Calculated properties

LaZn4In (Cmmm) by SOGGA => electronic density of states near the Fermi level (within about 0.2 eV) 0.324 states/eV per atom